First-principles data

GGA-PBE gives CsIrSn4 (I4/mcm) a net spin moment of 0.00 μB per atom.